DFT results

rev-vdW-DF2//r2SCAN+rVV10 gives the reaction O-AlBr2* + H2O → O-AlBr(OH)* + HBr (co-reactant's ligand exchange; following O-H* + AlBr3 → O-AlBr2* + HBr; the grafted Al is bonded to one O and two OH of the surface) on α-phase Al₂O₃(0001) surface after hydroxylation, with an areal density of bridging OH of 15.3 nm⁻² (1.37 nm² cell) (remark: r2SCAN+rVV10 missed its lab check on barriers; a lower path may exist; the saddle may be that of another motion) an E_a (relative to the adsorbed state) of 0.49 eV, an E_TS − E(separated reactants) of -0.20 eV and a reverse barrier (from the adsorbed state) of 0.28 eV.

rev-vdW-DF2//r2SCAN+rVV10 gives the etch step (*O)3SiF + HCl(g) → (*O)2SiClF + *OH (HCl breaking the Si-O back bond) on a-SiO₂ with F at an areal density of 4.1 × 10¹⁴ cm⁻² (at the Si that starts bonded to F at 1.56, O at 1.61, O at 1.62 and O at 1.64 Å, whose 1.64 Å bond breaks, 1.45 nm² cell) (remark: r2SCAN+rVV10 missed its lab check on barriers; one patch of a glass that a learned potential made; one site of one small amorphous model; the surface is metastable, as it has a lower form) a forward barrier from the adsorbed state of 1.42 eV, an energy of the transition state with respect to the infinitely separated reactants of 1.15 eV, a reverse barrier height of 1.84 eV and an overall E_a (max. rise from any state to a later state) of 1.42 eV.

RPBE//r2SCAN+rVV10 predicts that the reaction OMe* + H* → MeOH (ligand's removal by adsorbed hydrogen; following MeOH → OMe* + H*) on uncovered Pt(111) surface (1.07 nm² cell) (remark: not checked against measurements; its electronic state is in doubt) has a ΔE‡ of 0.23 eV, an E_b,rev referenced to the adsorbed products of 0.92 eV and an overall energy barrier including desorption (largest rise from any state to a later one) of 0.23 eV.

HSE06-D3(BJ)//r2SCAN+rVV10 predicts that the ligand transfer F* + Si(CH3)4 → CH3* + SiF(CH3)3, which hands CH3 to the added Ga atom (originally bonded to 6 F) on GaF₃(011̄2) plus one GaF₃ unit (2.01 nm² cell) (remark: r2SCAN+rVV10 missed its lab check on barriers; a higher saddle may lie on the way; a surface atom is also pulled from its site; the barrier may be largely the molecule's release from another site; the saddle covers only part of the step; the saddle may be that of another motion) has an activation energy E_a, referenced to the adsorbed state of 1.27 eV, an E_TS − E_separated reactants of 0.33 eV and a reverse barrier height referenced to the adsorbed products of 2.50 eV.

rev-vdW-DF2//r2SCAN+rVV10 gives the reaction I* + H* → HI(g) (recombinative desorption) at an adatom and the nearest rest atom (Si-I and Ge-H) on otherwise clean 2×2 adatom reconstruction of Si(111) (1.54 nm² cell) (remark: r2SCAN+rVV10 missed its lab check on barriers; no saddle was found) a ΔE‡ of 1.97 eV.

rev-vdW-DF2//r2SCAN+rVV10 predicts that the ligand transfer F* + TiCl4 → Cl* + TiFCl3, which hands Cl to a top Zr atom (originally bonded to 5 F and 3 O; already with 1 Cl in place of as many F) on fluorinated monoclinic ZrO2(-111), with 18.0 F per nm² (1.33 nm² cell) (remark: r2SCAN+rVV10 missed its lab check on barriers; the saddle may be that of another motion; the starting surface has a lower form; the surface is metastable, as it has a lower form) has an activation energy E_a, referenced to the adsorbed state of 0.46 eV, an E_TS − E_separated reactants of 0.08 eV and an activation energy of the reverse reaction, measured from an intermediate of 0.14 eV.

HSE06-D3(BJ)//r2SCAN+rVV10 predicts that the ligand transfer F* + CH3COCl → Cl* + CH3COF, which hands Cl to a top Ga atom (originally bonded to 3 F and 2 O) on fluorinated β-Ga2O3(010), with 11.6 F per nm² (1.37 nm² cell) (remark: r2SCAN+rVV10 missed its lab check on barriers; a lower path may exist; the barrier may be largely the molecule's release from another site; the saddle covers only part of the step; the surface is metastable, as it has a lower form) has an activation energy E_a, referenced to the adsorbed state of 0.38 eV and an E_TS − E_separated reactants of -0.72 eV.

rev-vdW-DF2//r2SCAN+rVV10 gives the reaction AlMe3 → AlMe2* + Me* (dissociative adsorption) on uncovered Co(0001) surface (0.84 nm² cell) (remark: r2SCAN+rVV10 missed its lab check on barriers; a barrierless path may exist; other bonds change too) an E_a from the start of the path of 0.10 eV, an E_TS − E(separated reactants) of -1.25 eV and an activation energy of the reverse reaction of 0.86 eV.

r2SCAN+rVV10 predicts that the ligand transfer O* + POCl3 → O-POCl2* + Cl*, which hands Cl to a top Mo atom (originally bonded to 6 O) on bare α-MoO3(010) (1.29 nm² cell) (remark: not checked against measurements; the slab may be too thin) has an activation energy E_a, referenced to the adsorbed state of 2.15 eV, an E_TS − E_separated reactants of 1.62 eV, an activation energy of the reverse reaction of 1.44 eV and an effective barrier, defined as the largest rise from any state to a later state of 2.15 eV.

RPBE//r2SCAN+rVV10 predicts that the reaction Ti(NMe2)4 → Ti(NMe2)3* + NMe2* (dissociative adsorption) on uncovered Nb(110) surface (1.23 nm² cell) (remark: r2SCAN+rVV10 missed its lab check on barriers; its electronic state is in doubt) has an E_a (relative to the adsorbed state) of 0.48 eV, an E_TS − E(separated reactants) of 0.76 eV, an activation energy of the reverse reaction of 0.10 eV and an energetic span of the reaction path (largest rise from any state to a later one) of 0.76 eV.

HSE06-D3(BJ)//r2SCAN+rVV10 predicts that the etch step Br2(g) → Br (on a further H) + Br (on the site's own Ge and its neighbour Ge), with the surface's Ge-Ge (the named bond) and Ge-Ge and Ge-H parted, which frees HBr (the first reaction of Br2 near the Ge-Ge back bond of (*Ge)(*GeH)GeBr2; once the site has reacted with 1 HBr) on Ge(110) with a full layer of H, one on each top Ge atom (1.36 nm² cell) (remark: r2SCAN+rVV10 missed its lab check on barriers; a lower path may exist; another bond may react more easily) has an activation energy E_a, referenced to the adsorbed state of 0.49 eV, an E_TS − E_separated reactants of -0.01 eV and an activation energy of the reverse reaction of 0.82 eV.

rev-vdW-DF2//r2SCAN+rVV10 predicts that the reaction N2H4(g) → N2H3* + H* (dissociative adsorption; N2H3 goes to the Ga atom and H to the N atom) at two top atoms that face each other across a trough (bare Ga and bare N) on clean GaN(10-10) (1.32 nm² cell) (remark: r2SCAN+rVV10 missed its lab check on barriers) has an E_a (relative to the adsorbed state) of 0.12 eV, an E_TS − E(separated reactants) of -1.88 eV and an activation energy of the reverse reaction of 0.51 eV.

HSE06-D3(BJ)//r2SCAN+rVV10 predicts that the etch step (*Si)(*SiH)2Si• + PF5(g) → (*Si)(*SiH)2SiF + PF4(g) (the dangling bond taking F from PF5) on (110)-oriented silicon in which every top surface atom carries one H atom (1.25 nm² cell) (remark: this method missed its lab check on barriers; semilocal DFT tends to lower or remove radicals' barriers) has a forward barrier from the adsorbed state of 0.61 eV, an energy of the transition state with respect to the infinitely separated reactants of 0.47 eV, a reverse activation barrier with respect to the adsorbed final state of 0.89 eV and an overall energy barrier (largest increase from any state to a subsequent one, including desorption) of 0.61 eV.

ωB97M-V//r2SCAN+rVV10 predicts that the reaction N-AlMe2* + NH2 → N-AlMe(NH2)* + Me (ligand's substitution by a radical; following N-H* + AlMe3 → N-AlMe2* + CH4; the grafted Al is bonded to one N and one NH2 of the surface) on NH₂- and H-covered AlN(101̄0), each outermost Al bearing one NH₂ and each outermost N one H (0.93 nm² cell) (remark: not checked against measurements) has an E_a (relative to the adsorbed state) of 1.07 eV, an E_TS − E(separated reactants) of 0.74 eV and an E_b,rev referenced to the adsorbed products of 2.16 eV.

r2SCAN+rVV10 gives the etch step *RuO2 + *O → RuO3(g) (the Ru is an adatom, and takes O from the terrace) on Ru(101̄0) with 1.1 O/nm² on the terrace (0.92 nm² cell) (remark: not checked against measurements; a higher saddle may lie on the way; its electronic state is in doubt; r2SCAN+rVV10's magnetism here may be an artefact; the saddle may be that of another motion) a kinetic barrier of 0.71 eV, a reverse barrier height referenced to the adsorbed products of 0.07 eV and an overall barrier including desorption (largest rise from any state to a later one) of 7.58 eV.

r2SCAN+rVV10 gives the etch step (*N)2(*NH)Si(NH2) + HI(g) → (*N)2(*NH)SiI + NH3(g) (HI replacing NH2) on β-Si₃N₄ (0001) slab with 6.0 surface NH₂ and 6.0 surface NH per square nanometer (1.50 nm² cell) (remark: this method missed its lab check on barriers; a higher saddle may lie on the way; the saddle covers only a later part of the step; the saddle may be that of another motion) an activation energy E_a, referenced to the adsorbed state of 1.94 eV.

rev-vdW-DF2//r2SCAN+rVV10 predicts that the reaction Ga(CH3)2* → GaCH3* + CH3* (decomposition of an adsorbed fragment; the group's CH3 moves to a surface Ga atom that is three or more bonds from its site, and its Ga atom bonds to a surface Sb atom that is two bonds from its site) at two bonded surface atoms (Ga-CH3 and Sb-Ga(CH3)2) on otherwise adsorbate-free GaSb(110) surface (1.58 nm² cell) (remark: r2SCAN+rVV10 missed its lab check on barriers; a lower path may exist) has an E_a from the start of the path of 0.89 eV and an activation energy of the reverse reaction of 0.35 eV.

HSE06-D3(BJ)//r2SCAN+rVV10 predicts that the reaction Cl* + H* → HCl(g) (recombinative desorption) at the two atoms of one dimer (Ga-Cl and As-H) on otherwise clean c(4×4)α-reconstructed GaAs(001) (the dimer is the middle one of its block, 1.28 nm² cell) (remark: r2SCAN+rVV10 missed its lab check on barriers) has a ΔE‡ of 1.14 eV, an E_b,rev referenced to the adsorbed products of 0.32 eV and an overall energy barrier including desorption (largest rise from any state to a later one) of 1.15 eV.

HSE06-D3(BJ)//r2SCAN+rVV10 predicts that the ligand transfer F* + SiI4 → I* + SiFI3, which hands I to a top Zn atom (originally bonded to 4 F and 1 O) on fluorinated wurtzite ZnO(101̄0) with 11.9 F/nm² (1.34 nm² cell) (remark: r2SCAN+rVV10 missed its lab check on barriers; the surface is metastable, as it has a lower form) has an activation energy E_a, referenced to the adsorbed state of 0.31 eV, an E_TS − E_separated reactants of -0.54 eV, a reverse barrier height referenced to the adsorbed products of 1.59 eV and an overall barrier including desorption (largest rise from any state to a later one) of 0.76 eV.

HSE06-D3(BJ)//r2SCAN+rVV10 gives the reaction AsH3(g) → AsH2* + H* (dissociative adsorption; AsH2 goes to the Ge atom and H to the Sn atom) at the two atoms of one dimer (bare Ge and bare Sn) on otherwise H-terminated Ge(001)-(2×1) (2.56 nm² cell) (remark: r2SCAN+rVV10 missed its lab check on barriers; a lower path may exist) an E_a (relative to the adsorbed state) of 0.92 eV, an E_TS − E(separated reactants) of -0.03 eV and an activation energy of the reverse reaction of 1.62 eV.

r2SCAN+rVV10 gives the reaction GeH4(g) → GeH3* + H* (dissociative adsorption; GeH3 goes to the In adatom and H to the N rest atom) at an adatom and the nearest rest atom (bare In and bare N) on clean (2×2)-reconstructed InN(0001̄) with indium adatoms (1.30 nm² cell) (remark: this method missed its lab check on barriers; no saddle was found; the barrier from the intact adsorbed state is unknown) an E_a from the start of the path of 0.00 eV.

HSE06-D3(BJ)//r2SCAN+rVV10 gives the reaction SiH2(g) → SiH2* (addition to dangling bonds; the Si atom bridges the two sites) at two neighbouring top atoms (bare C and bare C) on otherwise H-terminated diamond (111) surface (0.88 nm² cell) (remark: r2SCAN+rVV10 missed its lab check on barriers; a lower path may exist; a spin crossing wasn't calculated) an E_a (relative to the adsorbed state) of 0.11 eV and an activation energy of the reverse reaction of 1.58 eV.

ωB97M-V//r2SCAN+rVV10 gives the etch step HBr(g) → Br (on 1 Hf) + H (on 1 O), with the surface's Hf-F and Hf-F formed, and O-Hf and Hf-F parted (HBr splitting its H-Br bond, starting over Hf and O) on HfO₂(1̄11) (monoclinic, fluorinated surface, 18.3 F/nm²) (1.31 nm² cell) (remark: not checked against measurements; a higher saddle may lie on the way; the saddle covers only a later part of the step; the surface is metastable, as it has a lower form) an activation energy E_a, referenced to the adsorbed state of 1.12 eV, an E_TS − E_separated reactants of 0.76 eV and an effective barrier, defined as the largest rise from any state to a later state of 1.12 eV.

r2SCAN+rVV10 predicts that the reaction Sn-O + NH3 → Sn-NH2 + H-O of one molecule with one Sn-O bond in glassy SnO₂ (at one 2.01 Å bond picked for a low transition state, with the attacked Sn bonded to 6 O, and the leaving O to 3 Sn at angles of 132° and 138° to the bond) (remark: barely checked against measurements; a learned potential made the glass; other bonds change too; probably about 0.2 eV too low, to judge by coupled cluster on molecules; the search is unsure in glasses with a metal; includes the molecule's move from another atom, where it may react more easily; the attacked bond doesn't fully break) has an activation energy relative to the molecule's lowest-energy state next to the bond of 0.47 eV.

ωB97M-V//r2SCAN+rVV10 gives the reaction In(CH3)2* → InCH3* + CH3* (decomposition of an adsorbed fragment; the group's CH3 moves to a surface In atom that is bonded to its site, and its In atom bonds to a surface In atom that is bonded to its site) at two bonded surface atoms (In-CH3 and P-In(CH3)2) on otherwise adsorbate-free InP(110) surface (1.47 nm² cell) (remark: r2SCAN+rVV10 missed its lab check on barriers; the surface rearranged as it relaxed) a reaction barrier, largest energy increase from a minimum to a saddle of 0.73 eV and an activation energy of the reverse reaction of 0.52 eV.

RPBE//r2SCAN+rVV10 predicts that the reaction O-Ta(NMe2)4* + H2O → O-Ta(NMe2)3(OH)* + HNMe2 (co-reactant's ligand exchange; following O-H* + Ta(NMe2)5 → O-Ta(NMe2)4* + HNMe2; the grafted Ta is bonded to one O and one OH of the surface) on amorphous Ta2O5 with 4.7 OH per nm² (1.27 nm² cell) (remark: r2SCAN+rVV10 missed its lab check on barriers; a barrierless path may exist; one patch of a glass that a learned potential made) has an E_a (relative to the adsorbed state) of 0.00 eV, an E_TS − E(separated reactants) of 0.55 eV and an E_b,rev referenced to the adsorbed products of 0.64 eV.

PBE0-D3(BJ) on r2SCAN+rVV10 geometries predicts that the reaction Ga-O + NH3 → Ga-NH2 + H-O of one molecule with one Ga-O bond in amorphous InGaZnO4 (at one 2 Å bond picked for a low transition state, with the attacked Ga bonded to 5 O, and the leaving O to 2 Ga and 2 In at angles of 93°, 100° and 121° to the bond) (remark: barely checked against measurements; a learned potential made the glass; other bonds change too; probably about 0.2 eV too low, to judge by coupled cluster on molecules; the search is unsure in glasses with a metal; includes the molecule's move from another atom, where it may react more easily; the attacked bond doesn't fully break) has an activation energy relative to the molecule's lowest-energy state next to the bond of 1.15 eV.

r2SCAN+rVV10 predicts that the etch step (*NH)2(*O)SiF + HF(g) → (*NH)2SiF2 + *OH (HF breaking the Si-O back bond, with a neighbouring group of the surface as the proton's relay) on a-Si₂N₂O slab carrying 1.7 NH₂, 3.4 OH and 3.4 NH per nm² of surface (at the Si that starts bonded to F at 1.59, O at 1.64, N at 1.69 and N at 1.71 Å, whose 1.64 Å bond breaks, 1.18 nm² cell) (remark: this method missed its lab check on barriers; its edge-sharing tetrahedra may be unusually reactive; one patch of a glass that a learned potential made; one site of one small amorphous model; the surface is metastable, as it has a lower form) has a forward barrier from the adsorbed state of 1.77 eV, an energy of the transition state with respect to the infinitely separated reactants of 0.78 eV, a reverse barrier height of 1.54 eV and an overall E_a (max. rise from any state to a later state) of 1.77 eV.

RPBE//r2SCAN+rVV10 predicts that the etch step *Ta + *Cl → TaCl(g) (the Ta is an adatom, and takes Cl from the terrace) on Ta(110) with 0.8 Cl/nm² on the terrace (1.23 nm² cell) (remark: not checked against measurements; a higher saddle may lie on the way) has a kinetic barrier of 0.60 eV and a reverse barrier height referenced to the adsorbed products of 0.32 eV.